Relaxed structures from a DFT study of CH3C(CH3)N adsorbed on Al/Cu-terminated η2-CuAl(001) (axes b < c < a)

They can include metastable forms and reference structures, such as a clean host or a free molecule. Learned potentials proposed many of the starting structures, and made any amorphous part.

A slab (Al60C3Cu55H6N), relaxed in rev-vdW-DF2 with the first 80 atoms held:
125
Lattice="11.861 0 0 -5.7262 10.3872 0 0 0 27.5" pbc="T T F"
Al 3.222 1.439 6
Cu 5.719 1.651 6.026
Al -0.295 3.516 6
Cu 2.202 3.728 6.026
Al 8.048 5.594 6
Cu -1.315 5.806 6.026
Al 4.531 7.671 6
Cu 7.028 7.883 6.026
Al 1.013 9.749 6
Cu 3.511 9.961 6.026
Al 8.217 1.863 6.053
Al 4.699 3.94 6.053
Al 1.182 6.018 6.053
Al -2.335 8.095 6.053
Al 6.008 10.173 6.053
Cu 1.074 1.818 7.314
Cu 9.417 3.895 7.314
Cu 5.9 5.973 7.314
Cu 2.382 8.05 7.314
Cu -1.135 10.128 7.314
Cu 10.333 1.429 7.399
Cu 6.815 3.507 7.399
Cu 3.298 5.584 7.399
Cu -0.219 7.662 7.399
Cu -3.737 9.739 7.399
Al 5.745 1.694 8.638
Al 2.228 3.772 8.638
Al -1.29 5.849 8.638
Al 7.054 7.926 8.638
Al 3.536 10.004 8.638
Al 2.954 0.985 8.86
Al -0.563 3.063 8.86
Al 7.78 5.14 8.86
Al 4.263 7.217 8.86
Al 0.745 9.295 8.86
Al 0.163 0.276 9.083
Al 8.507 2.353 9.083
Al 4.989 4.431 9.083
Al 1.472 6.508 9.083
Al -2.046 8.586 9.083
Cu 7.436 0.541 10.321
Cu 3.919 2.618 10.321
Cu 0.401 4.696 10.321
Cu -3.116 6.773 10.321
Cu 5.227 8.851 10.321
Cu 4.834 0.152 10.406
Cu 1.317 2.229 10.406
Cu -2.201 4.307 10.406
Cu 6.143 6.384 10.406
Cu 2.625 8.462 10.406
Al 9.552 0.107 11.668
Cu 0.189 0.319 11.694
Al 2.686 0.531 11.72
Al 6.035 2.185 11.668
Cu 8.532 2.397 11.694
Al -0.832 2.608 11.72
Al 2.517 4.262 11.668
Cu 5.015 4.474 11.694
Al 7.512 4.686 11.72
Al -1 6.34 11.668
Cu 1.497 6.551 11.694
Al 3.995 6.763 11.72
Al -4.518 8.417 11.668
Cu -2.02 8.629 11.694
Al 0.477 8.841 11.72
Cu 7.404 0.486 12.982
Cu 3.886 2.564 12.982
Cu 0.369 4.641 12.982
Cu -3.148 6.718 12.982
Cu 5.195 8.796 12.982
Cu 4.802 0.097 13.067
Cu 1.284 2.175 13.067
Cu -2.233 4.252 13.067
Cu 6.111 6.33 13.067
Cu 2.593 8.407 13.067
Al 0.214 0.362 14.305
Al 8.557 2.44 14.305
Al 5.04 4.517 14.305
Al 1.523 6.595 14.305
Al -1.995 8.672 14.305
Al 5.783 1.764 14.534
Al -1.28 5.946 14.513
Al 7.095 8.002 14.539
Al 3.568 10.071 14.537
Al 2.274 3.765 14.571
Al -0.582 3.092 14.713
Al 4.306 7.289 14.728
Al 3.018 1.022 14.779
Al 7.799 5.189 14.759
Al 0.773 9.334 14.779
Cu 0.606 5.06 15.936
Cu 3.234 5.474 15.918
Cu 10.254 1.283 16.074
Cu 6.738 3.353 16.08
Cu -0.262 7.476 16.128
Cu -3.828 9.628 16.097
Cu 7.689 0.937 16.204
Cu -2.858 7.226 16.194
Cu 5.476 9.294 16.186
Cu 4.155 3.1 16.253
Al 0.606 1.066 17.132
Al 8.944 3.064 17.112
Al 5.399 5.146 17.101
Al -1.626 9.316 17.112
Cu -0.454 3.237 17.22
Cu 4.33 7.339 17.223
Cu 3.022 1.234 17.306
Al 5.512 1.285 17.303
Cu 7.879 5.294 17.258
Al -1.485 5.462 17.281
Al 6.805 7.537 17.302
Cu 0.838 9.347 17.312
Al 3.254 9.499 17.275
Al 2.021 3.73 17.544
Al 1.824 6.843 17.472
N 1.943 5.314 18.771
C 2.016 5.346 20.057
H 2.476 3.235 20.244
H 1.527 7.453 20.194
C 1.867 6.624 20.832
C 2.265 4.11 20.875
H 2.835 6.907 21.279
H 1.384 3.888 21.5
H 3.112 4.266 21.563
H 1.156 6.496 21.664
